DFT results

ωB97X-D3(BJ) run on gas-phase ligand-exchange reaction NbI₅ + AlH₃ → NbHI₄ + AlH₂I finished: new Nb–H bond length in the first product = 1.69 Å, Nb–H Mayer bond order in the first product (new bond) = 0.92, Hirshfeld charge q(Nb) in the first product = 0.45 e, newly formed Al–I bond distance in product 2 = 2.45 Å, Al–I Mayer bond order in the second product (new bond) = 1.20, Hirshfeld partial charge q(Al) in the second product = 0.46 e
ωB97X-D3(BJ) run on gaseous NbH2⁻, quintet, anion of: niobium dihydride finished: r(Nb-H) (center to ligand) = 1.886 Å, hydrogen–niobium–hydrogen angle = 121 deg